First-principles data

Ir₂HfBa₃O₉ (P6₃/mmc) / r2SCAN / quadrupole coupling size (Ir) 833 MHz / highest NQR line (Ir) 417 MHz
BaBi2O6 (P-31m), W on Bi's site, in equilibrium with the phases into which the crystal would decompose / r2SCAN with HSE06 band edges / formation energy with Fermi level in mid gap 0.45 eV
Ir₃MnZr₄ (I4/mmm) / r2SCAN + SOC / orbital moments (spins along c, Zr) -0.022 μB / orbital moments (spins along c, Mn) 0.026 μB / orbital moments (spins along a, Zr) -0.024 μB
ZrCu₂Na₂S₄ (C2/m) / GW (G0W0@HSE06) / computed least direct gap 1.11 eV / computed band gap with spin-orbit coupling 1.11 eV / computed least direct gap with spin-orbit coupling 1.11 eV